{"compound": "aqueous [Zr(C5H7O2)(OH)3(H2O)]", "system": "distorted octahedral, singlet, ligand bound by 2 carbonyl O; ligand, in any protonation state: acetylacetonate", "method": "B3LYP-D4/C-PCM with no outer waters", "shortest bond length from Zr to the ligand's carbonyl O [Å]": 2.174, "longest bond length from Zr to the ligand's carbonyl O [Å]": 2.181, "shortest Zr–O(hydroxide) distance [Å]": 2.010, "longest Zr–OH bond [Å]": 2.015, "Zr–O(water) bond distance [Å]": 2.377}